HfSeTe, sheet, +1.2% biaxial strain in its plane
functional: PBE
energy relative to the unstrained cell: 2.348 meV/atom
mean in-plane stress, positive in tension: 0.831 N/m

ordered AlP0.2As0.8 (#160), (0001) plane strained biaxially by +1%
functional: PBEsol
static dielectric constant: 11.5

In2ScAlAs4 (#156)
functional: PBE
hole mass (harmonic mean over directions): 0.209 m_e

germanium monosulfide, freestanding sheet, uniaxial strain εyy = -0.8%, y in-plane and ⊥ shortest lattice vector
functional: PBEsol
ionization energy: 4.55 eV

Pb3Ga5 (C222)
functional: r2SCAN
density: 8.391 g/cm³
mean distance to the nearest neighbour: 2.799 Å
lattice constant a: 3.322 Å
lattice constant b: 6.190 Å
lattice constant c: 18.67 Å
mean distance from the Ga site to its first shell of neighbours: 2.611 Å

TiSi2C3 (P3m1), at 15 GPa
functional: PBEsol
density of states within about 0.2 eV of the Fermi level: 0.315 states/eV per atom

VMnN (#119)
functional: r2SCAN
remark: doubtful
density of states within about 0.2 eV of the Fermi level: 0.490 states/eV per atom
spin polarisation near the Fermi level: -17.65 %
largest spin moment on one atom: 2.978 μB

GeBiSbTe4, freestanding sheet
functional: r2SCAN
remark: doubtful
ionization energy: 5.34 eV

ordered Sc0.5In0.5N (#166)
functional: MACE-MPA-0 (machine-learned potential)
lowest optical phonon at the zone centre (negative if imaginary): 93.09 cm⁻¹

defect chalcopyrite cadmium gallium selenide (#82), (001) plane strained biaxially by +4.5%, remaining dimensions unchanged
functional: r2SCAN
hole mass (harmonic mean over directions): 0.501 m_e
energy relative to the unstrained cell: 23.95 meV/atom
mean in-plane stress, positive in tension: 2.979 GPa

HgPbSTe (R3m)
functional: LDA
mean electron effective mass: 0.12 m_e

Co2HfSi2 (#139)
functional: TPSS
density of states within about 0.2 eV of the Fermi level: 0.467 states/eV per atom